First-principles data

* NbSeTe, sheet: PET-OMat-S (machine-learned potential) lowest optical phonon frequency at Γ (imaginary shown as negative) 59.25 cm^-1
* Cd2HgSSe2 [I-4m2]: revPBE+D3(BJ) lowest optical phonon frequency at Γ (imaginary shown as negative) 16.90 cm^-1
* monoclinic MgSn$_{3}$Zn$_{2}$O$_{6}$ [Pm, monoclinic]: MACE-MPA-0+D3(BJ) (machine-learned potential) lowest optical phonon frequency at Γ (imaginary shown as negative) 54.17 cm^-1
* HfZr2SiO8 [Pmm2]: CHGNet 0.3.0 (machine-learned potential) lowest optical phonon frequency at Γ (imaginary shown as negative) -233.3 cm^-1
* Hf2Ta5N7 [C2/m]: PET-OMAD-S (machine-learned potential) lowest optical phonon frequency at Γ (imaginary shown as negative) -127.4 cm^-1
* rocksalt ZrN, ε$_{biax}$ = -3% in the (001) plane: RPBE lowest optical phonon frequency at Γ (imaginary shown as negative) 429.9 cm^-1
* cubic Mg$_{2}$AgPt [Fm$\bar{3}$m, cubic], P = 8 GPa: PET-OMAD-S (machine-learned potential) lowest optical phonon frequency at Γ (imaginary shown as negative) 109.3 cm^-1
* tetragonal FeAl$_{2}$ [I4/mmm, tetragonal], keeping the RuAl$_{2}$ lattice: DFT (PBE) lowest optical phonon frequency at Γ (imaginary shown as negative) 223.5 cm^-1
* hexagonal Hf$_{3}$Cu$_{4}$Ga$_{2}$ [P$\bar{6}$2m, hexagonal]: PET-OMAD-S (machine-learned potential) lowest optical phonon frequency at Γ (imaginary shown as negative) 85.91 cm^-1
* monoclinic InGa$_{2}$Al$_{3}$Sb$_{6}$ [Pm, monoclinic]: DFT (PBEsol) lowest optical phonon frequency at Γ (imaginary shown as negative) 33.17 cm^-1
* Na3LiCl4 [P-43m]: MACE-MPA-0 (machine-learned potential) lowest optical phonon frequency at Γ (imaginary shown as negative) 68.79 cm^-1
* TaTe2 [P63/mmc]: PBE+D3(BJ) lowest optical phonon frequency at Γ (imaginary shown as negative) 28.70 cm^-1
* GaAl6As6Bi [R3m]: MACE-MPA-0 (machine-learned potential) lowest optical phonon frequency at Γ (imaginary shown as negative) 30.15 cm^-1
* trigonal La$_{2}$Au$_{2}$MgSn [P3m1, trigonal]: PET-OMat-S (machine-learned potential) lowest optical phonon frequency at Γ (imaginary shown as negative) 50.11 cm^-1
* tetragonal ordered Ge$_{0.75}$Si$_{0.25}$ [P$\bar{4}$m2, tetragonal], +2% strain along the [001] axis, no transverse cell relaxation: r2SCAN meta-GGA lowest optical phonon frequency at Γ (imaginary shown as negative) 97.12 cm^-1
* CuPt-ordered Ga2PAs [R3m], +2.25% biaxial strain in the (0001) plane, other dimensions held: GFN1-xTB (tight binding) lowest optical phonon frequency at Γ (imaginary shown as negative) 60.82 cm^-1
* cubic antiperovskite Ca$_{3}$SiO: DFT (PBEsol) lowest optical phonon frequency at Γ (imaginary shown as negative) 133.3 cm^-1
* orthorhombic Ba$_{2}$BiTaO$_{6}$ [Amm2, orthorhombic]: MACE-MPA-0 (machine-learned potential) lowest optical phonon frequency at Γ (imaginary shown as negative) 13.79 cm^-1
* In2GaSb3 [Cmc21]: PET-OMat-S+D3(BJ) (machine-learned potential) lowest optical phonon frequency at Γ (imaginary shown as negative) 29.91 cm^-1
* orthorhombic YReOs$_{2}$Si$_{2}$ [Cmmm, orthorhombic]: PET-OMat-S (machine-learned potential) lowest optical phonon frequency at Γ (imaginary shown as negative) -45.23 cm^-1
* NaAgClBr [R3m], +1% biaxial strain in the (0001) plane: MACE-MPA-0 (machine-learned potential) lowest optical phonon frequency at Γ (imaginary shown as negative) 42.68 cm^-1
* HgSnCO [R3m], +1.8% shear strain between [1-100] and [0001]: WC lowest optical phonon frequency at Γ (imaginary shown as negative) 36.93 cm^-1
* CdI2-type MgI$_{2}$, ε$_{biax}$ = +1.2% in the (0001) plane: PBE+D3(BJ) lowest optical phonon frequency at Γ (imaginary shown as negative) 66.16 cm^-1
* cubic V$_{6}$CuNi [Pm$\bar{3}$, cubic]: MACE-MPA-0 (machine-learned potential) lowest optical phonon frequency at Γ (imaginary shown as negative) 85.26 cm^-1